r2SCAN+rVV10 run on monoclinic AlBCoCrSe6 (space group C2/m) finished: net magnetic moment μ = 0.00 μ_B/atom
DFT-r2SCAN run on Ba4Bi2Te (space group I-42d) finished: net magnetic moment μ = 0.00 μ_B/atom
DFT-r2SCAN run on K2Ti5Te8 (space group P2/m) (remark: the magnetic order is undecided) finished: net magnetic moment μ = 0.22 μ_B/atom
DFT-r2SCAN run on rhombohedral Fe9Hf2Th (space group R-3m) finished: net magnetic moment μ = 1.53 μ_B/atom
DFT-r2SCAN run on tetragonal MgMnTa2 (space group P4/nmm) (remark: the magnetic order is undecided) finished: net magnetic moment μ = 0.07 μ_B/atom
DFT-r2SCAN run on monoclinic Al3Nb15Sn2 (space group P2/m) finished: net magnetic moment μ = 0.00 μ_B/atom
r2SCAN+rVV10 run on monoclinic CuIn2N5Si2 (space group P21) finished: net magnetic moment μ = 0.00 μ_B/atom
DFT-r2SCAN run on Sr2N2S (space group P42/mmc) finished: net magnetic moment μ = 0.00 μ_B/atom
DFT-r2SCAN run on YSi5 (space group P3) finished: net magnetic moment μ = 0.00 μ_B/atom
DFT-r2SCAN run on triclinic F18Ge3SiTi2 (space group P-1) finished: net magnetic moment μ = 0.00 μ_B/atom
DFT-r2SCAN run on Dy2PdGeO6 (space group P42/mnm) (remark: 4f moments left out) finished: net magnetic moment μ = 0.00 μ_B/atom
DFT-r2SCAN run on Cu2Ga5O2N (space group Pmm2) finished: net magnetic moment μ = 0.00 μ_B/atom
DFT-r2SCAN run on pyrochlore lutetium digermanate (space group Fd-3m) finished: net magnetic moment μ = 0.00 μ_B/atom
DFT-r2SCAN run on rhombohedral CaNbO3 (space group R3c) (remark: the magnetic order is undecided) finished: net magnetic moment μ = 0.04 μ_B/atom
DFT-r2SCAN run on hexagonal titanium carbosilicide (space group P63/mmc) finished: net magnetic moment μ = 0.00 μ_B/atom
r2SCAN+U+rVV10 run on orthorhombic FeI4Na2 (space group Amm2) finished: net magnetic moment μ = 0.00 μ_B/atom